Computed values

* orthorhombic InAl2SbAs2 (Cmc2_1, No. 36): HSE06 calculated band gap Eg 1.58 eV
* tetragonal LiCu2AsS4 (I-4, No. 82): HSE06 calculated band gap Eg 1.71 eV
* cubic Ac2Ti2O7 (Fd-3m, No. 227): r2SCAN+U calculated band gap Eg 3.21 eV
* monoclinic PbTa7O19 (C2, No. 5): HSE06 calculated band gap Eg 2.00 eV
* triclinic GdZr6NbO16 (P1, No. 1): HSE06 calculated band gap Eg 4.85 eV
* tetragonal CdSnBi2 (I-42d, No. 122): r2SCAN+rVV10 calculated band gap Eg 0.00 eV
* trigonal NaZr8TaC8Sb2 (P3m1, No. 156): r2SCAN calculated band gap Eg 0.00 eV
* trigonal In8SeS5Cl6 (P31m, No. 157): r2SCAN+rVV10 calculated band gap Eg 1.92 eV
* orthorhombic ScHf2NbGe8 (Imm2, No. 44): r2SCAN calculated band gap Eg 0.00 eV
* rhombohedral PdZr8P4Se8 (R-3m, No. 166): r2SCAN calculated band gap Eg 0.00 eV
* triclinic Cs2Sb3As3Te (P-1, No. 2): r2SCAN+rVV10 calculated band gap Eg 1.25 eV
* triclinic Gd8Lu4Al17Si3O45N3 (P1, No. 1): HSE06 calculated band gap Eg 4.44 eV